Calculated properties

## AgBaSe₃Y (space group Cmcm)
r2SCAN+rVV10 results
density: 5.91 g/cm³
energy above competing phases: -21 meV/atom
cohesive energy: 4.78 eV/atom